According to RPBE//rev-vdW-DF2, CHOH adsorbed on Mo(110) already carrying 7.1 CO adsorbates per square nanometre (1.12 nm² cell) (remark: the same calculation in rev-vdW-DF2 missed its lab check on clean surfaces) has a reaction energy to form it from the gases CH4, H2O and H2 of 2.16 eV.

According to RPBE, hexagonal CdS in P63mc (wurtzite structure, in tension along [0001], other stresses relaxed) has a σ_true at 1% tensile strain of 0.61 GPa, a σ_true at 2.5% tensile strain of 1.56 GPa, a σ_true at 5% tensile strain of 3.14 GPa, a σ_true at 7.5% tensile strain of 4.63 GPa, a σ_true at 10% tensile strain of 5.89 GPa and a σ_true at 12.5% tensile strain of 6.60 GPa.

At the HSE06 on r2SCAN geometries level, interstitial Au at the Lomer edge dislocation in Si in Fd-3m (Burgers vector 1/2⟨110⟩, line along ⟨110⟩, glide plane (001), core structure: 5/7 ring, one defect per 15.4 Å of line) (remark: the same calculation in r2SCAN missed its lab check; the crystal between the cell's cores is strongly sheared) shows a binding energy to the dislocation (positive = attractive) at a Fermi level 0.23 eV above the VBM of 1.82 eV and a binding energy to the dislocation (positive = attractive) at a Fermi level 0.93 eV above the VBM of 2.43 eV.

At the r2SCAN+rVV10 level, a gain peak (mostly the Si-O stretch of O bonded to Hf and Si) in the infrared difference spectrum (after less before, reacting groups only, field normal to the surface, 20 cm-1 line width) of the step Hf-O-H* + Zr(NMe2)4 → Hf-O-Zr(NMe2)3* + HNMe2 (earlier: HfCl4 binds at O-H and loses Cl as HCl, then H2O replaces the grafted group's Cl with OH, releasing HCl (three times)) on α-cristobalite SiO2(101) slab bearing 4.9 single silanols (≡Si-OH) per square nanometer of surface (1.6 nm² cell) (remark: not checked against measurements; the product may have lower forms) shows an increase in I_IR per cell, reported as one line of the same peak amplitude of 25 km/mol.

According to HISS, the La_Hf defect in ordered Hf0.5Zr0.5O2 in Pc (net spin 3 μB at charge +2 and 2 μB at charge +1) (remark: the same atoms are lower as another defect; the spin is unsure) has a mass-weighted atomic displacement between the relaxed +2 and +1 charge states of 3.33 amu^½ Å and a largest atomic displacement between the +2 and +1 charge states of 0.17 Å.

According to rev-vdW-DF2, CH2 adsorbed on Rh(111) precovered with 1.3 hfac per nm² (1.57 nm² cell, hfac: hexafluoroacetylacetonate) has a q_Bader(ads) of -0.22 e, a change in work function due to adsorption of -0.12 eV and an upper end of the adsorbate's harmonic vibrational spectrum of 2956 cm⁻¹.

According to HISS, vanadium (V, which isn't a vacancy) on Si's site next to a vacancy of Si in 4H-SiC in P63mc (on the hexagonal site of Si and the quasi-cubic site of Si, net spin 1 μB at charge -2 and 0 μB at charge -3) (remark: the spin is unsure; may be a broken-symmetry spin state; this method missed its lab check) has a transition level ε(−2/−3) measured from the VBM of 2.73 eV and a transition level ε(−2/−3) measured down from the CBM of 0.95 eV.

According to r2SCAN meta-GGA, the C_N–Hf_Al complex in AlN (in its lowest form at each charge) (remark: not checked against measurements) has a lowest eigenvalue of the elastic dipole tensor in charge state 0 (positive for lattice expansion) of 8.7 eV, a median of the three elastic dipole tensor eigenvalues for the defect with charge 0 (positive when the crystal tends to expand) of 17.8 eV and a P_1 in the 0 charge state (elastic dipole principal values ordered P_1 ≥ P_2 ≥ P_3, positive for dilatation of the crystal) of 17.8 eV.

At the RPBE on r2SCAN geometries level, vacancy-mediated migration of Zn in hexagonal AlTi2N in P63/mmc (on Al's site, paired with a vacancy of Al) (remark: the same calculation in r2SCAN missed its lab check; diffusion in real samples may be far faster) shows an activation energy for diffusion including the vacancy formation energy relative to bulk aluminum of 3.66 eV.

At the HSE06+D3(BJ)//r2SCAN+rVV10 level, Mo_6 on hydroxylated m-HfO2(-111) (2.3 terminal and 2.3 bridging OH groups per nm²) (lowest form found, unreacted with the surface) (remark: the same calculation in r2SCAN+rVV10 missed its lab check; rests on an intact structure that is metastable against reacting with the surface) shows an energy released per atom on forming the adsorbed cluster from free gas-phase atoms (positive if exothermic) of 3.41 eV and a fragmentation energy into adsorbed clusters of 4 and 2 atoms of 3.05 eV.

At the r2SCAN on r2SCAN+rVV10 geometries level, one N2 molecule in LaAlO3 with an amorphous structure (remark: not checked against measurements; a learned potential made the glass; in some cells a lower path may be missing, or the gas only turns or shifts at the saddle, or one of the path's saddles is unconfirmed, so the barrier may be too low, or what the saddle joins is unconfirmed, or the barrier is only a lower bound for its path, or the top is approximate, as no saddle converged) shows a median permeation barrier over 5 cells (highest point on the lowest-barrier path through the glass, relative to the free gas) of 3.23 eV.

At the r2SCAN meta-GGA level, an O atom (bonded to 4 In; 3.43 Å from the defect) at interstitial H (charge -1; as a hydroxyl; nearest metals Zn at 2.5 Å, In at 2.6 Å, In at 2.8 Å, In at 2.9 Å and In at 3.3 Å) in In-Ga-Zn oxide (amorphous, 10:1:1 metal atomic ratio) (remark: not checked against measurements; a learned potential made the glass; it may ionize in a larger cell; metals trap two of the electrons, and in HSE06 such forms are almost never as stable as charge +1; without the cell's charged background, about 0.2 eV higher per unit of positive charge; with the core hole its sign may differ) shows an initial-state chemical shift of the O 1s binding energy from its mean in the defect-free film of -0.45 eV and an initial-state chemical shift of the O 1s XPS binding energy from the same atom's defect-free value of -0.21 eV.

At the HSE06 hybrid DFT level, V_O near the amorphous-Al2O3/ZnO(11-20) interface (4.2 Å into the amorphous Al2O3 from interface 2, at a site bonded to 3 Al) (remark: one site in one model; not converged with the cell's size; a lower structure may be missing; this method missed its lab check) shows an effective Hubbard correlation energy U of the defect at charge +1 of -2.66 eV.

According to DFT-LDA, P42/nmc tetragonal HfO2, Er on 6.25% of cation sites, compensating O vacancies on 1.56% of O sites (clamped to the polar phase's (111) plane at -2% biaxial strain, in its own lowest orientation, one quasi-random Hf30Er2O63 cell) (remark: the same calculation in r2SCAN+rVV10 missed its lab check; the tetragonal cell is distorted, and is tetragonal only on average) has an energy relative to the polar orthorhombic Pca2_1 film of 10.0 meV per formula unit.

According to r2SCAN+rVV10, an Al atom (in CH3Al; bonded to C, and to 3 Co of the surface) of reacted AlMeCl2 (split into CH3Al (on Co) and 2 × Cl (on Co)) on clean Co(0001) surface (coverage 1.19 per nm²) (remark: other products may be lower) has a r(Al-C) of 1.94 Å, a smallest r(Al–Co) to a substrate atom of 2.41 Å, a d_max(Al–Co) to the surface of 2.43 Å and a height above the topmost non-hydrogen atom of the adsorbate-free surface of 1.9 Å.

According to HSE06 on r2SCAN+rVV10 geometries, planar-constrained hexagonal h-Zn0.67Mg0.33O doped with Ti on 4.17% of cation sites and charge-balanced by 4.17% cation vacancies (stress-free, one quasi-random Zn28Mg16Ti2O48 cell) (remark: not checked against measurements) has a VBM relative to wurtzite, aligned at the anions of 0.08 eV and a ΔE_c relative to wurtzite (anion-aligned) of 0.07 eV.

At the harmonic transition-state theory on optB88-vdW//rev-vdW-DF2 level, the reaction Ti(N(CH3)2)3(Cp)* → Ti(CH3NCH2)(N(CH3)2)2(Cp)* + H* on Si-terminated C54-TiSi2(111) precovered with 17.6 Ti per nm² (1.82 nm² cell) (remark: the same calculation in rev-vdW-DF2 missed its lab check on clean surfaces' barriers; the program warned about an electronic state; an adsorbed state may be short-lived; may be too fast, as any rise to the separated fragments isn't counted) shows a log10(k_1/s⁻¹), forward step, T = 200 °C of 9.9, a log10(k_1/s⁻¹), forward step, T = 300 °C of 10.3 and a log10(k_1/s⁻¹), forward step, T = 400 °C of 10.7.

According to rev-vdW-DF2, the N2 adsorption complex on clean Ni(111) (coverage 1.20 per nm², intact) (remark: the same calculation in r2SCAN+rVV10 missed its lab check) has an adsorption energy (negative if bound) of -0.53 eV.

According to r2SCAN+rVV10//rev-vdW-DF2, the NH3* + O* → NH2* + OH* reaction on the tetragonal polymorph of MoSi2, (110) surface, Mo/Si-terminated (remark: the same calculation in rev-vdW-DF2 missed its lab check) has an E_TS − E_IS, with the reactants adsorbed separately as the initial state of 1.05 eV.

At the ωB97X-D3(BJ) level, the TS for the homogeneous vapor-phase exchange of ligands that converts VOCl3 and Al(C2H5)3 into VO(C2H5)Cl2 and Al(C2H5)2Cl (singlet path, step 1 of 2) shows an Al–Cl distance (bond formed in the reaction) of 3.74 Å and an Al-Cl Mayer bond order (bond formed by the reaction) of 0.00.

At the r2SCAN+rVV10 level, wurtzite Al0.75Sc0.25N with Mg on 8.33% of the cation sites and Zr on 8.33% of the cation sites (stress-free, one quasi-random Al28Sc12Zr4Mg4N48 cell, lowest unconstrained path found for polarization reversal in 48 formula units) (remark: not checked against measurements) shows a polarization reversal barrier of 47.5 meV per formula unit.

At the LAK on r2SCAN geometries level, a Ga atom (bonded to 4 O at 1.78 to 1.91 Å) in non-crystalline Ga-Zn oxide of metal composition Ga:Zn = 5:1 (defect-free, quenched sample 4) (remark: such values missed their lab check; a learned potential made the glass) shows a nuclear quadrupole coupling constant C_Q of ⁷¹Ga of -22.5 MHz.

According to B2GP-PLYP-D3(BJ)//ωB97X-D3(BJ), the reaction TaCl4(NiPr2)(g) + e⁻ → TaCl3(NiPr2)⁺(g) + Cl(g) + 2e⁻ (remark: not checked against measurements) has a thermochemical threshold at 0 K of 9.82 eV.

According to r2SCAN+rVV10 on r2SCAN geometries, one impact of a neutral 50 eV Ar atom on β-Si3N4(0001) with 6.0 OH and 6.0 NH per nm² (incident along the normal, aimed at a point 0.1 Å from the highest Si atom, on a line that passes 0.96 Å from O 1.2 Å above the top and 1.84 Å from H 1.1 Å above the top, slab at 0 K) (remark: not checked against measurements; one trajectory, not a mean) has an energy of the relaxed post-impact slab and all outgoing species at rest, relative to the initial slab plus the isolated projectile of 4.31 eV.

At the r2SCAN+rVV10 level, the removal of one surface atom as NbF5(g) on originally bare NbN(100) in which 10.3 N per nm² were replaced by 3 F apiece (0.78 nm² cell) (remark: not checked against measurements; a rebuilt layer, which a real surface needn't reach; an upper bound; the slab may be too thin) shows an energy cost of removal at the easiest site found, with any ligands abstracted from the surface of 5.38 eV.

According to RPBE on rescaled r2SCAN geometries, a free-standing (100) slab, 5.01 nm thick, of cubic Ir in Fm-3m (26 atomic layers, 300 K, current along [001]) (remark: not checked against measurements) has a G_ball/W of 111 G₀/nm, a ballistic conductance per unit area of 1.70 ×10¹⁵ S/m², a per-area ballistic conductance ratio (G/A)/(G/A)_bulk of 0.844 and a relative conductivity σ/σ_bulk (constant-τ approximation, same τ for both) of 0.715.

At the r2SCAN+rVV10 level, a neutral N atom on As's site in bare GaAs(110) (1.35 nm² cell) shows an average distance from the nitrogen atom in the uppermost atomic layer to the host atoms bonded to it of 1.90 Å, an average bond length between N in the second atomic layer and its host neighbors of 2.04 Å, an average nitrogen–host bond length (nitrogen in the third atomic layer) of 2.06 Å, a ⟨d(N–host)⟩, layer 4 of 2.05 Å and a mean N-host bond distance (N in the 6th atomic layer) of 2.06 Å.

At the RPBE//rev-vdW-DF2 level, adsorbed CF2C(OH)CHC(CF3)OH → adsorbed CF3C(O)CHC(CF2)OH + adsorbed H on η2-CuAl(001) with Al/Cu termination, lattice axes labelled so that b < c < a (remark: not checked against measurements) shows a reaction energy with each species adsorbed separately of -0.62 eV.

According to r2SCAN+rVV10, the etch step H2O2(g) → H2O (near the surface, with no covalent bond to it) + O (on a further Ge and a further Si), with the surface's Ge-Si parted (the first reaction of H2O2 near the Ge-Si dimer bond of (*Ge)(*Si)(*SiH)GeH) on (100) surface of Si0.5Ge0.5 in the 2×1 reconstruction with one H at each end of every dimer (at a site with one Ge that starts bonded to H at 1.54, Si at 2.40, Si at 2.46 and Ge at 2.44 Å, 1.22 nm² cell) (remark: its k-points omit Γ, so the gap may be too wide; one random arrangement of the alloy) has a calculated thin-slab energy gap before the reaction step, taking surface states into account of 1.68 eV, a calculated E_g of the thin slab at the TS, surface states included of 0.94 eV and a calculated post-reaction thin-slab bandgap (products adsorbed, surface states included) of 1.67 eV.

According to ωB97X-D3(BJ), gaseous Nb(SiMe3)F4⁻ (doublet, anion of: tetrafluoro(trimethylsilyl)niobium) has a minimum Hirshfeld spin population on any F atom of 0.00 and a maximum Hirshfeld spin population ρ_s(F) of 0.07.

According to r2SCAN+rVV10, N2H4 precursor or reactant on a fluorinated monoclinic ZrO2(-111) surface with 18.0 fluorine atoms per nm² (coverage 0.75 per nm², intact) (remark: the surface is metastable, as it has a lower form; a bond of the surface opens) has a total Bader charge summed over the adsorbate atoms, net of nuclear charge of 0.19 e and an E_vac(after adsorption) − E_vac(before adsorption) of -0.25 eV.

According to harmonic transition-state theory on RPBE//rev-vdW-DF2, SiClI3* → SiClI2* + I* on Si-terminated HfSi(210) (b < c < a) (remark: it probably has a faster way to split) has a lg(k_rev/s⁻¹) at 300 °C, site-normalised, unit coverages of 2.4 and a log10 of the reaction probability per incident gas molecule at 300 °C of 0.0.